First-principles data

## ZnIn2Se4 (I-4)
DFT-PBE results
lattice constant a: 5.810 Å
unit-cell parameter c: 11.77 Å
mass per unit volume: 5.105 g/cm3
average nearest-neighbor distance: 2.542 Å
closest interatomic contact involving indium: 2.639 Å
lab value: a = 5.711, c = 11.42 Å (defect chalcopyrite, 298 K), density 5.36 g/cm³ (direct experimental density, not x-ray)